DFT results

hexagonal La₂O₃, F_O–N_O complex, charge 0, on the O site with 6 La at 2.73 Å and the O site with 4 La at 2.37 to 2.45 Å, atom: O with 4 La at 2.31 to 2.46 Å, 4.9 Å from the defect
functional: PBEsol ΔSCF on r2SCAN geometries
remark: such values missed their lab check
oxygen 1s core-electron binding energy minus its value at the same site in the defect-free lattice: 0.11 eV
O 1s XPS chemical shift vs. the mean of all oxygen sites in the defect-free crystal: 0.24 eV

Ti₆₀Si₁₅O₂₅ with an amorphous structure, amorphized by a melt-quench cycle
functional: r2SCAN on PBEsol geometries
remark: a learned potential made the glass
N(EF): 0.63 states/(eV atom)

monoclinic HfO₂ (space group P2₁/c), C_O–Sr_Hf complex, charge -1, spin 1/2, on the O site with 3 Hf at a mean 2.08 Å, about C1 symmetry, nucleus: Hf with 6 O at 2.02 to 2.29 Å and 1 C at 2.25 Å, 2.25 Å from the atom with the most spin
functional: DD-PBE0 on HSE06 geometries
remark: the isotropic part lacks core polarization
isotropic component of the ¹⁷⁷Hf hyperfine tensor: -22.7 MHz
¹⁷⁷Hf anisotropic hyperfine parameter b (A∥ = a + 2b): 1.09 MHz

amorphous In-Zn oxide (In:Zn = 1:2), Zn atom (bonded to 5 O; 3.82 Å from the defect) at an O vacancy (charge 0; the missing O was bonded to 2 In and 2 Zn; nearest metals In at 1.5 Å, Zn at 1.9 Å, Zn at 2.4 Å, In at 2.5 Å and Zn at 2.9 Å)
functional: LAK on r2SCAN geometries
remark: such values missed their lab check; a learned potential made the glass; includes a lasting rearrangement of the glass
C_Q (e²qQ/h) of ⁶⁷Zn: 8.6 MHz

As vacancy decorated with 2 F near the interface of Al₂O₃ on an As-terminated In₀.₅Ga₀.₅As(001) substrate, 1.1 Å beneath the top (001) surface of In₀.₅Ga₀.₅As, As-terminated, in contact with Al₂O₃, interface 1
functional: HSE06
remark: one site in one model; one charge is only metastable; this method missed its lab check
(+1/0) charge transition level above the VBM of In₀.₅Ga₀.₅As: 1.02 eV
(+1/-1) charge transition level above the VBM of In₀.₅Ga₀.₅As: 0.83 eV
(0/-1) charge transition level above the VBM of In₀.₅Ga₀.₅As: 0.63 eV

amorphous 3:2:1 indium-gallium-zinc oxide, O atom (neighbours In at 2.10 Å (which has 5 O), In at 2.11 Å (6 O), In at 2.11 Å (5 O); 3.02 Å from the defect) at an O vacancy holding one H (charge -1; as H on metal; the missing O was bonded to 2 In and 1 Ga; nearest metals In at 1.9 Å, In at 2.1 Å, Ga at 2.4 Å, Ga at 3.3 Å and Ga at 3.4 Å)
functional: r2SCAN
remark: such values missed their lab check; a learned potential made the glass; it may ionize in a larger cell; metals trap two of the electrons, and in HSE06 such forms are almost never as stable as charge +1
¹⁷O C_Q: 5.84 MHz
EFG tensor asymmetry: 0.10

bare (110)-oriented NiAl surface, ordered monolayer of the phosphonic acid C6H2F5O3P (R-PO(OH)2 → RPO3H* + ½ H2, R = pentafluorophenyl), molecular coverage 2.89 nm⁻², 1 per periodic cell
functional: rev-vdW-DF2
remark: not checked against measurements
SAM formation energy per molecule vs the unfunctionalized surface and gas-phase precursor (negative if exothermic): -2.51 eV
reaction energy per unit area relative to the uncoated surface and gas-phase molecules (negative = favorable): -7.3 eV/nm²
φ (uncoated substrate): 4.91 eV

clean GaN(10-10), reaction PH3(g) → PH2* + H* (dissociative adsorption; PH2 goes to the Ga atom and H to the N atom) at two top atoms that face each other across a trough (bare Ga and bare N), 1.32 nm² cell
functional: r2SCAN+rVV10
r(P-Ga), bond formed, in the product geometry: 2.35 Å
r(H-N), bond formed, in the product geometry: 1.03 Å

net deposition reaction 7 Al(CH₃)₃(gas) + ZrF₄(gas) = ZrAl₃(solid) + 4 AlF(gas) + 21 CH₃(gas)
functional: optB88-vdW//rev-vdW-DF2
remark: this method missed its lab check, putting depositions too far uphill
reaction energy (electronic): 42.00 eV
Gibbs reaction energy at 200 °C, all gases at 1 bar each: 29.27 eV
Gibbs reaction energy at 300 °C, all gases at 1 bar each: 27.02 eV
Gibbs reaction energy at 400 °C, all gases at 1 bar each: 24.79 eV

bare Ag(111), ordered monolayer of the alkyne C14H26 (R-C≡CH → RCC* + ½ H2, R = dodecyl), 5.56 molecules per nm², 2 per cell
functional: rev-vdW-DF2
remark: this kind of calculation missed its lab check; such tilts were far too large
average cant angle of the tails, measured from the surface normal: 17 deg

third transition state in the aqueous cleavage of the Ge-O bond of Ge(OH)F2-OSiH3 (a cluster model of SiGe's oxide) by acid hydrolysis with H3O⁺, 3 further explicit waters, etchant at 1 mol/L, associative path; at this point: H transfer
functional: B3LYP-D4/C-PCM
Ge(central)–O(leaving) bond length: 1.922 Å
magnitude of the imaginary wavenumber: 421 cm^-1

the aqueous cleavage of the Si-Si bond of SiF-Si at a corner of a ten-atom cage cut from silicon and capped with H, as on a (111) face (a cluster model of silicon) by HF with H3O⁺, 3 further explicit waters, etchant at 1 mol/L, its parts already together, associative path
functional: LC-ωPBE-D3(BJ)/SMD//B3LYP-D4
remark: this method missed its lab check
Δ‡G at 25 °C (greatest increase from the reactants or any preceding local minimum): 144.2 kJ mol⁻¹
log₁₀(k_TST/s⁻¹) per bond (25 °C, [preassociated etchant] = 1 M): -12.5

rock-salt CaO supercell with 1 of its 16 Ca atoms replaced by Be, R3m, cell relaxed at zero pressure
functional: PBEsol
remark: not checked against measurements
calculated electronic band gap: 3.7 eV

ZrHfO₄ (space group Pc), Al_Zr–Si_Hf complex, atomically ordered alloy, global-minimum geometry for each charge state q
functional: HSE06
remark: not checked against measurements
change in defect formation energy at -1.5% volumetric strain under hydrostatic deformation, charge state -1, Fermi level at the VBM: -138 meV
change in defect formation energy at +1.5% volumetric strain under hydrostatic deformation, charge state -1, Fermi level at the VBM: 104 meV
formation energy at -2% (001) biaxial strain relative to the unstrained crystal, charge state -1, Fermi level at the valence band maximum: -396 meV
formation energy at +2% (001) biaxial strain relative to the unstrained crystal, charge state -1, Fermi level at the valence band maximum: 21 meV
formation energy change ΔE_form at the VBM for defect charge -1 (uniaxial stress ∥ [100], -1% strain): 54 meV
formation energy change ΔE_form at the VBM for defect charge -1 (uniaxial stress ∥ [100], +1% strain): -92 meV

unfunctionalized (101̄0) face of ZnO in the wurtzite structure, surface O atom (bonded to 2 Zn, and to Al of the adsorbate; 0.1 Å above the adsorbate-free surface's top heavy atom) beside the adsorbed product of the step AlMe2* → AlMe* + Me* (earlier: AlMe3 monomer dissociates at its bond to Me), adsorbed at a surface density of 0.75 × 10¹⁴ per cm²
functional: PBEsol ΔSCF on r2SCAN+rVV10 geometries
remark: its lab check passed, but had no case like this; the product may have lower forms
O 1s binding energy (referenced to the vacuum level of the adsorbate-free surface, calibrated to one measured line): 535.39 eV
O 1s core-level shift with respect to the substrate line: -0.22 eV

tetragonal MoSi₂ (space group I4/mmm), vacancy-assisted Fe migration, on the Mo sublattice, in a pair with one Mo vacancy
functional: RPBE on r2SCAN geometries
remark: the same calculation in r2SCAN missed its lab check; may not be converged with the cell's size; an upper bound
activation energy for diffusion with a frozen-in vacancy concentration: 5.65 eV